Computed values

| Formula | Symmetry | Case | Theory | Remark | Substitutional energy [eV] |
|---|---|---|---|---|---|
| SrScAgTe3 | P21/m | Cd substituting for Ag, 1 in 4 | DFT (PBEsol) | - | 0.5 |
| CuMg5Pd2 | Pbam | calcium at the magnesium position (Ca_Mg) (13-fold site), sublattice concentration 1/20 | DFT (PBEsol) | - | 0.4 |
| CHf3N2Zr | R3m | chlorine at the nitrogen position (Cl_N) (next to 6 Hf), sublattice concentration 1/8 | r2SCAN+rVV10 | - | 3.6 |
| C2HfN2Ti7 | Pmm2 | silicon at the carbon position (Si_C) (site 2 of 2), sublattice concentration 1/8 | DFT (PBEsol) | - | 2.7 |
| NbSe8Ta2W | Pmm2 | bismuth at the selenium position (Bi_Se) (next to 1 Ta and 2 W), sublattice concentration 1/16 | vdW-DF-cx | doubtful: it includes the strain energy of another functional's geometry | 1.9 |
| paratellurite (O2Te) | - | cadmium at the tellurium position (Cd_Te), sublattice concentration 1/16 | DFT (r2SCAN) | - | 2.3 |
| Fe2MnNi2 | R-3m | copper at the iron position (Cu_Fe), sublattice concentration 1/14 | DFT (r2SCAN) | - | 0.0 |
| Ba2AgZn4Al3 | P-4m2 | Cd substituting for Ag, 1 in 4 | hybrid DFT (HSE06) | - | 0.0 |